Simulation summary

TeSe3O8 (C2, #5) was studied in r²SCAN, where its average volume per atom equals 14 Å³/atom.
A neutral manganese vacancy (VMn) in a sheet of CdMn2Br6 (36-atom cell) was studied in HSE06, where its calculated widest band gap in the vicinity of the Fermi level equals 3.074 eV, its calculated occupied-unoccupied gap equals 0.110 eV, its total spin magnetic moment of the cell equals 33 μ_B and its maximum local spin moment equals 4.636 μ_B.
the (100) Rh3In surface (Pmmn, #59) (6.8 Å film) was studied in LDA, where its work function φ equals 5.1 eV.
the (10-10) BaCoO2 surface (P3121, #152) (11.5 Å film) was studied in GAM, where its work function φ equals 2.7 eV.
A neutral nickel vacancy (VNi) in Ti2Ni2Ga (P4/mbm, #127) (30-atom cell) was studied in AM05, where its mean density of states in a window of roughly ±0.4 eV centred on EF equals 0.761 states/eV per atom.
A neutral germanium vacancy (VGe) (site 2 of 4) in ordered Sn0.125Ge0.625Si0.25 (Amm2, #38) (32-atom cell) was studied in GGA-PBEsol, where its calculated occupied-unoccupied gap equals 0.000 eV.
Na3BrI2 (I4/mmm, #139) was studied in WC, where its mh* (harmonic average over directions) equals 0.917 m_0.
Te4As3PS2 (Cm, #8) was studied in LDA (remark: doubtful), where its mh* (harmonic average over directions) equals 0.215 m_0.
A silver-on-platinum substitution (Ag_Pt) in Cu3Au-type VPt3 (1 in 24) was studied in PBEsol+DMFT, where its largest screened d-shell local moment in the paramagnetic phase equals 1.464 μ_B and its maximum equal-time d-shell moment equals 2.270 μ_B.
Within PET-MAD-S 1.6 (machine-learned potential), Au8In2Ge (Immm, #71) is found to have a lowest zone-center optical phonon frequency (negative if imaginary) of 29.74 cm^-1.
NaAlPb2O6 (R3, #146) was studied in GGA-PBEsol, where its electron effective mass equals 0.27 m_0.
Ag8Cu (C2/m) was studied in SevenNet-0 (machine-learned potential), where its bulk modulus equals 92 GPa.